Calculated properties

| compound | case | method | remark | vibrational frequency of H in the fixed host (lowest of three modes) [cm⁻¹] | vibrational frequency of H in the fixed host (middle of three modes) [cm⁻¹] | vibrational frequency of H in the fixed host (highest of three modes) [cm⁻¹] |
|---|---|---|---|---|---|---|
| interstitial H impurity in the subsurface of Rh(211) (stepped) | H: 1.4 at./nm², strongest-binding site ≤ 2.15 Å deep | rev-vdW-DF2 | - | 663 | 760 | 805 |
| subsurface H_i in NiAl(100) (Al termination) | weakest-bound of 7 H_ads per cell (10.6 nm⁻²) taken to its lowest-energy H_sub site ≤ 2.15 Å deep, the rest remaining H_ads | rev-vdW-DF2 | - | 1003 | 1149 | 1305 |
| subsurface H_i in Mo₃Si(110) (Si termination) | least strongly bound atom of the H adlayer (10.3 nm⁻², 7 per cell), lowest-energy site at a depth of 2.15 to 4.3 Å, other adatoms remaining on the surface | rev-vdW-DF2 | - | 1207 | 1302 | 1807 |
| subsurface hydrogen occupying an interstitial position in Mo(111) | weakest-bound of 8 H_ads per cell (15.5 nm⁻²) taken to its lowest-energy H_sub site ≤ 2.15 Å deep, the rest remaining H_ads | rev-vdW-DF2 | - | 831 | 1078 | 1455 |
| additional H atom in a-Ta₅₀C₂₅N₂₅ | in one cell, at the most stable site, with nearby atoms Ta 1.95, Ta 1.96, C 2.51 Å away | DFT-r2SCAN | a learned potential made the glass | 603 | 1006 | 1320 |